{"compound": "CaLaPd₂Pt₆B₂", "space_group": "P6/mmm", "method": "r2SCAN", "elastic constant C11 [GPa]": 287, "elastic constant C12 [GPa]": 126, "elastic constant C13 [GPa]": 111, "elastic constant C33 [GPa]": 311, "elastic constant C44 [GPa]": 51.7}
{"compound": "Ti₂Sn", "space_group": "P6₃/mmc", "method": "r2SCAN", "elastic constant C11 [GPa]": 224, "elastic constant C12 [GPa]": 103, "elastic constant C13 [GPa]": 44.6, "elastic constant C33 [GPa]": 262, "elastic constant C44 [GPa]": 56.5}
{"compound": "AgIO4", "space_group": "I41/a", "method": "r2SCAN", "elastic constant C11 [GPa]": 79.6, "elastic constant C12 [GPa]": 43.6, "elastic constant C13 [GPa]": 41.7, "elastic constant C33 [GPa]": 63.2, "elastic constant C44 [GPa]": 13.8, "elastic constant C66 [GPa]": 15.4}
{"compound": "Zr2NbGa2", "space_group": "P4/mbm", "method": "r2SCAN", "elastic constant C11 [GPa]": 230, "elastic constant C12 [GPa]": 73.7, "elastic constant C13 [GPa]": 88.3, "elastic constant C33 [GPa]": 187, "elastic constant C44 [GPa]": 107, "elastic constant C66 [GPa]": 85.4}
{"compound": "Sr₂Ir₂Ga₃", "space_group": "C2/m", "method": "r2SCAN", "elastic constant C44 [GPa]": 76.6, "elastic constant C55 [GPa]": 36.5, "elastic constant C66 [GPa]": 28.4, "elastic constant C15 [GPa]": -8.0, "elastic constant C25 [GPa]": 12.3, "elastic constant C35 [GPa]": 26.1}
{"compound": "CaPtSi", "space_group": "P21/c", "method": "r2SCAN", "elastic constant C11 [GPa]": 117, "elastic constant C12 [GPa]": 22.0, "elastic constant C13 [GPa]": 48.2, "elastic constant C22 [GPa]": 90.0, "elastic constant C23 [GPa]": 68.0, "elastic constant C33 [GPa]": 136}
{"compound": "YRuRhGe₂", "space_group": "I4̄m2", "method": "r2SCAN", "elastic constant C11 [GPa]": 247, "elastic constant C12 [GPa]": 113, "elastic constant C13 [GPa]": 94.0, "elastic constant C33 [GPa]": 235, "elastic constant C44 [GPa]": 69.8, "elastic constant C66 [GPa]": 104}
{"compound": "CaSnSe₂", "space_group": "P4/mmm", "method": "r²SCAN+rVV10", "elastic constant C11 [GPa]": 98.9, "elastic constant C12 [GPa]": 50.3, "elastic constant C13 [GPa]": 16.1, "elastic constant C33 [GPa]": 133, "elastic constant C44 [GPa]": 17.9, "elastic constant C66 [GPa]": 59.0}